Simulation summary

CoRuSi3V (space group #160) (+2% biaxial strain in the (0001) plane, other dimensions held) was studied in AM05, where its density of states within about 0.2 eV of the Fermi energy equals 0.769 states/eV per atom.
Within GGA-PBEsol, Ag4ScTi3 (space group #107) is found to have a density of states within about 0.2 eV of the Fermi energy of 0.682 states/eV per atom, an isotropic shear modulus μ (Hill approximation) of 51.47 GPa, an E_VRH of 134.8 GPa, a C11 of 204.5 GPa, a C12 of 47.29 GPa and a C13 of 102.3 GPa.
TiCuAl2 (space group P4/mmm) was studied in HSE06 hybrid DFT, where its density of states within about 0.2 eV of the Fermi energy equals 0.338 states/eV per atom and its mean Fermi speed equals 6.002 10⁵ m/s.
Within HSE12s, C2GeSi7 (space group #160) (at 6 GPa) is found to have a density of states within about 0.2 eV of the Fermi energy of 0.064 states/eV per atom.
NbNi2Ti3 (space group #42) was studied in r2SCAN meta-GGA, where its density of states within about 0.2 eV of the Fermi energy equals 1.068 states/eV per atom.
Ge3IrSr (space group #107) was studied in r2SCAN meta-GGA, where its density of states within about 0.2 eV of the Fermi energy equals 0.332 states/eV per atom, its free-carrier plasma energy averaged over all directions equals 4.082 eV, its Drude ħω_p (ab-plane component) equals 3.720 eV, its Drude plasma energy ħω_p along the c axis equals 4.723 eV, its bulk resistivity × MFP, directional mean equals 19.74 10⁻¹⁶ Ω m² and its ρλ perpendicular to the c-axis equals 24.46 10⁻¹⁶ Ω m².
TaVNbRu (space group P4mm) was studied in r2SCAN meta-GGA, where its density of states within about 0.2 eV of the Fermi energy equals 0.601 states/eV per atom and its mean Fermi speed equals 4.357 10⁵ m/s.
B3In2P5 (space group #44) (on the lattice of Ga2B3P5) was studied in HSE06 hybrid DFT, where its density of states within about 0.2 eV of the Fermi energy equals 0.029 states/eV per atom.
Within DFT-LDA, AlNb2V3 (space group #166) (-1.2% biaxial strain in the (11-20) plane) is found to have a density of states within about 0.2 eV of the Fermi energy of 1.060 states/eV per atom.
alpha-Zr (space group P63/mmc) (+3% shear strain between [11-20] and [0001]) was studied in optB88-vdW, where its density of states within about 0.2 eV of the Fermi energy equals 1.133 states/eV per atom, its mean Fermi speed equals 2.897 10⁵ m/s, its free-carrier plasma energy averaged over all directions equals 3.965 eV and its bulk resistivity × MFP, directional mean equals 13.50 10⁻¹⁶ Ω m².
B6Ti2W (space group #166) was studied in LDA (VWN), where its density of states within about 0.2 eV of the Fermi energy equals 0.268 states/eV per atom.
Pt3Ni3Ge2Si (space group P-62m) was studied in SG4, where its density of states within about 0.2 eV of the Fermi energy equals 0.284 states/eV per atom.